With HSE06 hybrid DFT, we obtain for the lanthanum-tantalum pair (La_Zr–Ta_Zr) in monoclinic zirconia (P21/c) (charge +1, spin 1/2, about C1 symmetry, nucleus: Zr with 7 O at 2.03 to 2.27 Å, 2.27 Å from the atom with the most spin) (remark: a lower, rearranged state exists) a Voronoi spin population of the atom of -0.005 electrons, an integrated s spin density inside the atomic PAW sphere of -0.001 electrons and a d contribution to the site's PAW-sphere spin magnetisation of -0.003 electrons.